{"compound": "monoclinic Sr2Ti4O9F2", "space_group": "C2/m", "method": "r²SCAN", "electrons per atom (filled shells, Ti 3d)": 2.0, "band centre from the valence band top (filled shells, Ti 3d) [eV]": -3.04, "electrons per atom (filled shells, O 2p)": 4.9, "band centre from the valence band top (filled shells, O 2p) [eV]": -2.12, "electrons per atom (filled shells, F 2p)": 5.7, "band centre from the valence band top (filled shells, F 2p) [eV]": -3.06}
{"compound": "alpha-iron tetraphosphide", "method": "r²SCAN", "elastic constant (C11) [GPa]": 276, "elastic constant (C12) [GPa]": 75.9, "elastic constant (C13) [GPa]": 78.7, "elastic constant (C22) [GPa]": 283, "elastic constant (C23) [GPa]": 78.8, "elastic constant (C33) [GPa]": 265}
{"compound": "monoclinic Ba5SiO4Cl6", "space_group": "C2/c", "method": "r²SCAN", "energy above hull [meV/atom]": 0.0, "cohesive energy [eV/atom]": 5.22, "density [g/cm³]": 4.12}
{"compound": "monoclinic MnPd2Te6", "space_group": "C2/m", "method": "r2SCAN+rVV10", "quadrupole coupling size (Pd) [MHz]": 23.6, "highest NQR line (Pd) [MHz]": 6.33}